Simulation summary

[r2SCAN] monoclinic ordered Hg0.5Cd0.5O in C2/m, #12: density = 8.89 g/cm³, energy above competing phases = -17 meV/atom, cohesive energy = 2.66 eV/atom
[r2SCAN+U] triclinic Cu20CrO12(AsO4)7 in P1, #1: density = 5.26 g/cm³, energy above competing phases = 16 meV/atom